First-principles data

Li2MgTa2Nb2O8 (space group Pm) | r2SCAN | calculated Eg 1.60 eV
CeV₄O₁₂ (space group Pbcn, no. 60) | r2SCAN | net spin moment 0.00 μB/atom
ordered Ga₀.₅Al₀.₅Sb (space group R3m, no. 160) | HSE06+D3 | calculated smallest direct band-gap energy Eg,dir 1.21 eV | density 5.07 g/cm^3 | formation energy with respect to competing phases 4 meV atom⁻¹
Bi₂PTe₃IBr₂ (space group Cm, no. 8), (010) face | r2SCAN+rVV10 | surface formation energy 0.46 J/m^2
HfTeS (space group C2/m, no. 12), temperature: 300, bands: hse06, doping: 20 | Boltzmann transport with scattering in proportion to the density of states (r2SCAN's bands fitted to HSE06's, with spin-orbit coupling) | n-type Seebeck coefficient S (n = 10²⁰ cm⁻³, T = 300 K, scattering rate ∝ DOS) 48 μV/K | thermoelectric power for 10²⁰ holes/cm³ at room temperature in the DOS scattering model 42 μV/K
Hf₄C₃N (space group R-3m, no. 166), spin-orbit: if heavy | Ziman's formula (on r2SCAN's electron-phonon coupling, with PBEsol's spin-orbit correction) | phonon-limited TCR at room temperature (r2SCAN, including any SOC correction) 0.488 % per K
wolframite-type scandium niobate (space group P2/c, no. 13), wavelength: 193 | HSE06 with independent particles, at long wavelengths | independent-particle refractive index n(λ → ∞) from the HSE06 band structure 2.10 | zero-frequency IPA birefringence from the HSE06 band structure 0.099
rhombohedral boron monosulfide | r2SCAN | net spin moment 0.00 μB/atom